Computed values

Calculations on HfGeZrTiO8 [I-4, #82] with HSEsol (remark: doubtful: it includes the strain energy of another functional's geometry) yield an enthalpy of mixing ΔH_mix from the I-4 end members Hf2ZrTiO8 and Ge2ZrTiO8 of -54.78 meV per atom.